DFT-PBEsol predicts that wz-ZnO (biaxially strained (-1%) (0001) film, coherent polarization reversal through the layered hexagonal phase) (remark: not checked against measurements) has a polarization switching barrier of 302.7 meV per formula unit.